Formula; Symmetry; Method; Result
CeMgPd; P-62m; r2SCAN; "Vzz at the Mg nucleus 0.55 ×10²¹ V/m²; η of the EFG at Mg 0.41; magnitude of e²qQ/h at the Mg site 2.64 MHz; highest NQR transition frequency for Mg 0.768 MHz"
Cu2Au3In; Cmmm; r2SCAN; "Vzz at the In nucleus 3.89 ×10²¹ V/m²; η of the EFG at In 0.34; magnitude of e²qQ/h at the In site 72.6 MHz; highest NQR transition frequency for In 12.0 MHz"
Na2FeH2F8; C2/m; r2SCAN+U; "Vzz at the Na nucleus 0.53 ×10²¹ V/m²; η of the EFG at Na 0.92; magnitude of e²qQ/h at the Na site 1.32 MHz; highest NQR transition frequency for Na 0.748 MHz; Vzz at the Fe nucleus -4.22 ×10²¹ V/m²; η of the EFG at Fe 0.07"
Ni5S4; I-42m; r2SCAN; "Vzz at the S nucleus 4.64 ×10²¹ V/m²; η of the EFG at S 0.06; magnitude of e²qQ/h at the S site 7.79 MHz; highest NQR transition frequency for S 3.90 MHz"